DFT results

r2SCAN+rVV10 predicts that Ni5SbTe2 (I4/mmm) has a lowest Γ-point phonon frequency excluding acoustic modes (imaginary reported as negative) of 69.28 cm-1.